When perovskite BaTiO3 with 1 Ti vacancy and 2 O vacancies in 8 formula units (lowest arrangement found, stress-free) is calculated with LDA (remark: not checked against measurements), the energy relative to 0.875 perovskite BaTiO3 + 0.125 rock-salt BaO is 273.9 meV per formula unit.